Computed values

* alpha-cristobalite SiO₂ (101) (fluorine coverage: 4.9 atoms/nm²), recoil ejection of O from the surface, kick 50° from the outward normal at a random open azimuth to the O atom, which has 2 O-Si bonds to the surface and lies 1.42 Å below the highest atom, 1.63 nm² cell at 0 K, one trajectory after a recoil of 14.05 eV: r2SCAN molecular dynamics local magnetic moment in the atomic spheres of the O at 6.75 fs 0.00 μB, local magnetic moment in the atomic spheres of the O at 14.6 fs 0.50 μB, local magnetic moment in the atomic spheres of the O at 27.37 fs 1.22 μB, local magnetic moment in the atomic spheres of the O at 48.18 fs 1.43 μB, local magnetic moment in the atomic spheres of the O at 79.83 fs 1.54 μB, local magnetic moment in the atomic spheres of the O at 109.83 fs 1.56 μB